| Formula | Space group | System | Method | Result |
|---|---|---|---|---|
| GaAlP₂ | P4̄m2, #115 | (001) plane strained biaxially by +1% | PBE | lattice parameter a 3.935 Å; unit-cell parameter c 10.89 Å; volumetric mass density 3.124 g/cm^3; average nearest-neighbor distance 2.391 Å; shortest Ga nearest-neighbour distance 2.393 Å; distance from gallium to the furthest atom in its first coordination sphere 2.397 Å |
| Mg₃ZnS₄ | Pm3̄m, #221 | - | PBEsol | lattice parameter a 5.139 Å; volumetric mass density 3.261 g/cm^3; average nearest-neighbor distance 2.570 Å; shortest Mg nearest-neighbour distance 2.570 Å; distance from magnesium to the furthest atom in its first coordination sphere 2.570 Å |